| compound | system | theory | remark | base-10 logarithm of the equilibrium fractional coverage of the intact adsorbate at 250 °C, without reactions |
|---|---|---|---|---|
| amorphous SiO2 surface bearing 4.1 OH groups per nm² | tetrakis(dimethylamido)zirconium adsorbed, 10 Pa gas pressure, 1.45 nm² cell | transition-state theory on rev-vdW-DF2//r2SCAN+rVV10 | not checked against measurements; one patch of a glass that a learned potential made; the slab has a lower form | -5.7 |
| amorphous Si3N4 with 4.3×10¹⁴ cm⁻² NH2 and 4.3×10¹⁴ cm⁻² NH | GeCl4 adsorbed, 10 Pa gas pressure, 1.16 nm² cell | transition-state theory on r2SCAN+rVV10 | not checked against measurements; includes a surface proton's move; one patch of a glass that a learned potential made; the slab has a lower form | -3.4 |
| bare W(110) | tris(dimethylamino)silane adsorbed on a full inhibitor layer of aniline (bound by aniline → C6H6N* + ½ H2; 2.0 per nm²), 1.48 nm² cell, gas at 10 Pa | transition-state theory on rev-vdW-DF2//r2SCAN+rVV10 | not checked against measurements; its electronic state is in doubt; with estimated vibrations | -7.0 |